Simulation summary

GW (G0W0@PBE) predicts that GaAlN2 (P3m1) (-3% biaxial strain parallel to (11-20)) has a computed bandgap of 4.5 eV. r2SCAN meta-GGA gives TiGa8 (I4/mmm) a computed bandgap of 0.0 eV. optB88-vdW predicts that TaVSi2 (R-3m) (remark: doubtful: it includes the strain energy of another functional's geometry) has a heat of formation of 0.0 eV/atom. rigid-ion Morse (force field) gives Ti2CaBaO6 (P4/mmm) (P4/mmm ordering, 67% unlike pairs) a mean atomic volume of 12 Å^3/atom. r2SCAN meta-GGA predicts that Sn7Si (P3m1) (+1.5% biaxial strain parallel to (0001)) has a mean atomic volume of 34 Å^3/atom. PBE+D3(BJ) predicts that Li2C3 (C2/m) (cell parameters taken from Li2N3) has a density of electronic states g(E) within roughly 0.2 eV on either side of the Fermi level of 0.195 states/eV per atom. HSE06 hybrid DFT predicts that Al2Sc2YN5 (R-3m) has a computed bandgap of 1.5 eV. DFT-LDA predicts that Pb2ZrTiO6 (P4/mmm) has a heat of formation of -2.7 eV/atom.